DFT results

| compound | symmetry | functional | result |
|---|---|---|---|
| C24H16FeN10Se2 | P-1 | r²SCAN + SOC | hole-band spin splitting 0.00 meV; valence-band spin-splitting constant 0.00 eV Å; conduction band spin-splitting energy 0.00 meV; SOC-induced spin-splitting parameter α (conduction band) 0.00 eV Å |
| LaMgGeF | P4/nmm | r²SCAN + SOC | hole-band spin splitting 0.00 meV; valence-band spin-splitting constant 0.00 eV Å; conduction band spin-splitting energy 0.00 meV; SOC-induced spin-splitting parameter α (conduction band) 0.00 eV Å |
| Ag4SF | P-1 | r²SCAN + SOC | hole-band spin splitting 0.00 meV; valence-band spin-splitting constant 0.00 eV Å; conduction band spin-splitting energy 0.00 meV; SOC-induced spin-splitting parameter α (conduction band) 0.00 eV Å |
| PbAuF4 | P-1 | r²SCAN + SOC | hole-band spin splitting 0.00 meV; valence-band spin-splitting constant 0.00 eV Å; conduction band spin-splitting energy 0.00 meV; SOC-induced spin-splitting parameter α (conduction band) 0.00 eV Å |
| C12H11NO3 | Pc | r²SCAN + SOC | hole-band spin splitting 1 meV; conduction band spin-splitting energy 0.00 meV |
| indium protactinium niobium oxide In2PaNbO8 | Cmmm | r²SCAN + SOC | hole-band spin splitting 0.00 meV; valence-band spin-splitting constant 0.00 eV Å; conduction band spin-splitting energy 0.00 meV; SOC-induced spin-splitting parameter α (conduction band) 0.00 eV Å |
| C16H22STi | P-1 | r²SCAN + SOC | hole-band spin splitting 0.00 meV; valence-band spin-splitting constant 0.00 eV Å; conduction band spin-splitting energy 0.00 meV; SOC-induced spin-splitting parameter α (conduction band) 0.00 eV Å |
| yttrium bismuth oxide YBiO3 | C2/m | r²SCAN + SOC | hole-band spin splitting 0.00 meV; valence-band spin-splitting constant 0.00 eV Å; conduction band spin-splitting energy 0.00 meV; SOC-induced spin-splitting parameter α (conduction band) 0.00 eV Å |
| Cs3Au3Bi2 | R-3m | r²SCAN + SOC | hole-band spin splitting 0.00 meV; valence-band spin-splitting constant 0.00 eV Å; conduction band spin-splitting energy 0.00 meV; SOC-induced spin-splitting parameter α (conduction band) 0.00 eV Å |
| Tl3In2Br5 | C2/m | r²SCAN + SOC | hole-band spin splitting 0.00 meV; valence-band spin-splitting constant 0.00 eV Å; conduction band spin-splitting energy 0.00 meV; SOC-induced spin-splitting parameter α (conduction band) 0.00 eV Å |
| C16H28N2O5 | P1 | r²SCAN + SOC | hole-band spin splitting 0.00 meV; conduction band spin-splitting energy 0.00 meV |
| Ba4ZrAs4 | P42/nmc | r²SCAN + SOC | hole-band spin splitting 0.00 meV; valence-band spin-splitting constant 0.00 eV Å; conduction band spin-splitting energy 0.00 meV; SOC-induced spin-splitting parameter α (conduction band) 0.00 eV Å |
| C19H12ClN3O | P-1 | r²SCAN + SOC | hole-band spin splitting 0.00 meV; valence-band spin-splitting constant 0.00 eV Å; conduction band spin-splitting energy 0.00 meV; SOC-induced spin-splitting parameter α (conduction band) 0.00 eV Å |
| Ca2AtBr3 | R-3m | r²SCAN + SOC | hole-band spin splitting 0.00 meV; valence-band spin-splitting constant 0.00 eV Å; conduction band spin-splitting energy 0.00 meV; SOC-induced spin-splitting parameter α (conduction band) 0.00 eV Å |
| CsAs4F13 | I-4 | r²SCAN + SOC | hole-band spin splitting 0.00 meV; conduction band spin-splitting energy 0.00 meV |
| Ag2ZnSeBr2 | Cmc21 | r²SCAN + SOC | hole-band spin splitting 0.00 meV; conduction band spin-splitting energy 0.00 meV |
| HgSO4·3H2O | Cc | r²SCAN + SOC | hole-band spin splitting 0.00 meV; conduction band spin-splitting energy 0.00 meV |
| IrSi3P3 | P21 | r²SCAN + SOC | hole-band spin splitting 32 meV; conduction band spin-splitting energy 23 meV |
| Ba2NAt | R-3m | r²SCAN + SOC | hole-band spin splitting 0.00 meV; valence-band spin-splitting constant 0.00 eV Å; conduction band spin-splitting energy 0.00 meV; SOC-induced spin-splitting parameter α (conduction band) 0.00 eV Å |
| Cs2Ga2Sb2O7 | P-3m1 | r²SCAN + SOC | hole-band spin splitting 0.00 meV; valence-band spin-splitting constant 0.00 eV Å; conduction band spin-splitting energy 0.00 meV; SOC-induced spin-splitting parameter α (conduction band) 0.00 eV Å |
| calcium magnesium oxide CaMg3O4 | Pmmm | r²SCAN + SOC | hole-band spin splitting 0.00 meV; valence-band spin-splitting constant 0.00 eV Å; conduction band spin-splitting energy 0.00 meV; SOC-induced spin-splitting parameter α (conduction band) 0.00 eV Å |
| potassium gallium chromium oxide KGaCr2O8 | P-3 | r²SCAN + SOC | hole-band spin splitting 0.00 meV; valence-band spin-splitting constant 0.00 eV Å; conduction band spin-splitting energy 0.00 meV; SOC-induced spin-splitting parameter α (conduction band) 0.00 eV Å |
| Na5AgGe2S7 | C2/c | r²SCAN + SOC | hole-band spin splitting 0.00 meV; valence-band spin-splitting constant 0.00 eV Å; conduction band spin-splitting energy 0.00 meV; SOC-induced spin-splitting parameter α (conduction band) 0.00 eV Å |
| lithium barium cerium selenide Li2Ba2CeSe5 | C2/m | r²SCAN + SOC | hole-band spin splitting 0.00 meV; valence-band spin-splitting constant 0.00 eV Å; conduction band spin-splitting energy 0.00 meV; SOC-induced spin-splitting parameter α (conduction band) 0.00 eV Å |